Calculated properties

Ru2GeSi (P21, No. 4), temperature: 600, bands: hse06, carriers: holes, doping: 19 by AMSET without the carriers' screening of phonons (r2SCAN's bands fitted to HSE06's, with spin-orbit coupling) -> Seebeck coefficient with 10¹⁹ holes per cm³ at 600 K by AMSET 391 μV/K, peak power factor with holes at 600 K by AMSET 116.0 μW/(cm K²), peak power factor with holes at 600 K by AMSET along the best axis 122.6 μW/(cm K²), ratio of the best axis's peak power factor with holes at 600 K by AMSET to the worst axis's at that doping 1.1, peak figure of merit with holes at 600 K for an assumed lattice 2.11
CeBaAs2 (R-3m, No. 166), temperature: 600, bands: hse06, carriers: holes, doping: 19 by AMSET without the carriers' screening of phonons (r2SCAN's bands fitted to HSE06's, with spin-orbit coupling) -> Seebeck coefficient with 10¹⁹ holes per cm³ at 600 K by AMSET 424 μV/K, peak power factor with holes at 600 K by AMSET 22.8 μW/(cm K²), peak power factor with holes at 600 K by AMSET along the best axis 27.9 μW/(cm K²), ratio of the best axis's peak power factor with holes at 600 K by AMSET to the worst axis's at that doping 1.3, peak figure of merit with holes at 600 K for an assumed lattice 0.61
CuTeSeI (P21/c, No. 14), temperature: 600, bands: hse06, carriers: holes, doping: 19 by AMSET without the carriers' screening of phonons (r2SCAN's bands fitted to HSE06's, with spin-orbit coupling) -> Seebeck coefficient with 10¹⁹ holes per cm³ at 600 K by AMSET 545 μV/K, peak power factor with holes at 600 K by AMSET 6.8 μW/(cm K²), peak power factor with holes at 600 K by AMSET along the best axis 8.5 μW/(cm K²), ratio of the best axis's peak power factor with holes at 600 K by AMSET to the worst axis's at that doping 1.8, peak figure of merit with holes at 600 K for an assumed lattice 0.35
MoWTe4 (Cm, No. 8), temperature: 600, bands: hse06, carriers: holes, doping: 19 by AMSET without the carriers' screening of phonons (r2SCAN's bands fitted to HSE06's, with spin-orbit coupling) -> Seebeck coefficient with 10¹⁹ holes per cm³ at 600 K by AMSET 394 μV/K, peak power factor with holes at 600 K by AMSET 24.1 μW/(cm K²), peak power factor with holes at 600 K by AMSET along the best axis 39.1 μW/(cm K²), ratio of the best axis's peak power factor with holes at 600 K by AMSET to the worst axis's at that doping 38.6, peak figure of merit with holes at 600 K for an assumed lattice 1.14
WAuCuTe4 (Ama2, No. 40) by AMSET without the carriers' screening of phonons (r2SCAN's bands fitted to HSE06's, with spin-orbit coupling) -> Seebeck coefficient with 10¹⁹ holes per cm³ at 600 K by AMSET 409 μV/K, rate at which polar phonons scatter holes in the pure crystal at 600 K 21.7 per ps
SnGa4Zn6Rb4Sb12 (I-43m, No. 217), temperature: 600, bands: hse06, carriers: holes, doping: 19 by AMSET without the carriers' screening of phonons (r2SCAN's bands fitted to HSE06's, with spin-orbit coupling) -> Seebeck coefficient with 10¹⁹ holes per cm³ at 600 K by AMSET 422 μV/K, peak power factor with holes at 600 K by AMSET 22.6 μW/(cm K²), peak power factor with holes at 600 K by AMSET along the best axis 22.6 μW/(cm K²), ratio of the best axis's peak power factor with holes at 600 K by AMSET to the worst axis's at that doping 1.0, peak figure of merit with holes at 600 K for an assumed lattice 0.93
TlLiTe2 (I-42d, No. 122), temperature: 600, bands: hse06, carriers: holes, doping: 19 by AMSET without the carriers' screening of phonons (r2SCAN's bands fitted to HSE06's, with spin-orbit coupling) -> Seebeck coefficient with 10¹⁹ holes per cm³ at 600 K by AMSET 394 μV/K, peak power factor with holes at 600 K by AMSET 10.5 μW/(cm K²), peak power factor with holes at 600 K by AMSET along the best axis 10.6 μW/(cm K²), ratio of the best axis's peak power factor with holes at 600 K by AMSET to the worst axis's at that doping 1.0, peak figure of merit with holes at 600 K for an assumed lattice 0.44
Sn19Zn4Ba4 (I-43m, No. 217), temperature: 600, bands: hse06, carriers: holes, doping: 19 by AMSET without the carriers' screening of phonons (r2SCAN's bands fitted to HSE06's, with spin-orbit coupling) -> Seebeck coefficient with 10¹⁹ holes per cm³ at 600 K by AMSET -3 μV/K, ratio of the best axis's peak power factor with holes at 600 K by AMSET to the worst axis's at that doping 1.0